DFT results

[GGA-PBEsol] α-alane (AlH3), (11-20) surface, 8.8 Å slab: electron affinity = 4.35 eV
[PW91] Lu1 O3 Sc1 [C2/m, #12], (0 0 1) surface, 5.9 Å slab: ionization potential = 6.04 eV